Simulation summary

Q: What does r²SCAN give for Ti3Cu4Ga4 in Immm?
A: The shear modulus μ is 78 GPa and the Young's modulus E is 196 GPa.

Task: estimate the HSE06 result for FePdSb6 in C2/m, monoclinic.
Answer: computed E_g 0.0 eV

Task: estimate the r²SCAN result for ScIr2 in P63/mmc, hexagonal (no spin).
Answer: mass per unit volume 14.39 g/cm3, cohesive energy 6.94 eV atom⁻¹ and density of states at the Fermi level 0.337 per eV per atom

Task: estimate the r²SCAN result for the Ti4BN2 (001) surface in C2/m, monoclinic.
Answer: surface energy γ 2.2 J/m2

Task: estimate the r²SCAN result for ordered Al2CSe0.5S0.5 in Pc, monoclinic.
Answer: computed E_g 2.9 eV

Task: estimate the RPBE result for the CsLaMnSe3 (010) surface in Cmcm, orthorhombic (slab: large).
Answer: energy of nitrogen adsorption with the revised Perdew–Burke–Ernzerhof (RPBE) functional 1.98 eV

Q: What does r²SCAN give for Ta3Zn3C in Fd-3m, cubic?
A: The shear modulus μ is 126 GPa and the Young's modulus E is 309 GPa.

Q: What does r²SCAN give for BaMg4Ge3 in P4/mmm, tetragonal?
A: The average energy of a set of vacancies is 1.39 eV.

Q: What does HSE06 give for orthorhombic In2W3O12?
A: The computed E_g is 6.2 eV.

Task: estimate the r²SCAN+U (on a learned potential's structures, which DFT didn't relax again where its forces were small, with any size correction from that potential's own relaxations) result for orthorhombic Mn3V2O8.
Answer: interstitial Cu migration barrier along the lowest-energy path 0.566 eV

Task: estimate the r²SCAN+rVV10 result for Mn2VO5 in Pnma, orthorhombic (remark: the magnetic order is undecided).
Answer: highest magnetic moment on any atom 4.01 Bohr magnetons, magnetic polarization J 0.12 T and energy by which FM order is favored over the best competing order -27 meV per magnetic atom

Task: estimate the HSEsol result for SrCaYBiO6 in P-1, triclinic.
Answer: cell volume per atom 14 Å3/atom

Q: What does r²SCAN+rVV10 give for Cs6CaTe4 in P63mc, hexagonal?
A: The Wulff shape flatness is 1, the mean specific surface energy of the Wulff polyhedron is 0.25 J/m2 and the E_form (5 nm NP) is -1.280 eV atom⁻¹.

Q: What does r²SCAN give for the Zr2PtAl3 (01-15) surface in R-3m, rhombohedral?
A: The surface energy γ is 2.0 J/m2.

Q: What does r²SCAN give for TiIrCu in P63/mmc, hexagonal?
A: The shear modulus μ is 79 GPa and the Young's modulus E is 212 GPa.

Task: estimate the r²SCAN result for perovskite LaTmO3.
Answer: bulk modulus K 156 GPa

Task: estimate the the study of a defect (r²SCAN+rVV10, against HSE06's band edges, with one trapped carrier's self-interaction removed) result for Ag on Zn's site in Mg4ZnSe5 in R3m.
Answer: formation energy of the defect with the Fermi level at mid-gap, under growth conditions that favour it 0.30 eV

Task: estimate the r²SCAN result for LaHfN2 in R-3m.
Answer: cell volume per atom 14 Å3/atom

Q: What does r²SCAN give for ScAg2In in Fm-3m?
A: The mass per unit volume is 8.14 g/cm3, the ΔE vs. competing phases is -34 meV per atom, the cohesive energy is 3.37 eV atom⁻¹ and the density of states at the Fermi level is 0.38 per eV per atom.

Q: What does LDA give for the SrLaNi8B2 (20-21) surface in P6/mmm, hexagonal (no spin)?
A: The surface energy γ is 2.0 J/m2.

Q: What does r²SCAN give for Ge32NSe31 in Pm-3m?
A: The mass per unit volume is 5.70 g/cm3, the ΔE vs. competing phases is 143 meV per atom, the cohesive energy is 3.33 eV atom⁻¹ and the density of states at the Fermi level is 0.12 per eV per atom.

Q: What does the study of a defect (r²SCAN, along one configuration coordinate) give for In on Nb's site in Li2TaNbO6 in R3?
A: The full width at half-maximum (FWHM) of the defect-related PL band at 300 K is 0.73 eV and the Huang–Rhys parameter S of the defect center is 26.2.

Q: What does PET-MAD, on structures that it relaxed and DFT didn't give for the Mn5GeB2 (001) surface in I4/mcm, tetragonal (remark: on (001), with the saddle 1.18 eV below the gas)?
A: The MLIP activation barrier E_a for N2 dissociation from the gas phase at MLIP-optimized geometries is 0.00 eV.

Task: estimate the r²SCAN+rVV10 result for ordered AuGa0.5Al0.5Se2 in I-4, tetragonal.
Answer: cell volume per atom 24 Å3/atom